Computed values

Calculations on Hf-site Ba paired with a Li interstitial defect (Ba_{Hf}–Li_{i}) in monoclinic HfO2 (defect charge of -1) with DFT-r2SCAN yield a Bader partial charge q on one hafnium atom lying 4.5 Å from the defect center of 2.62 e and a Bader partial charge q on one oxygen atom lying 4.5 Å from the defect center of -1.35 e.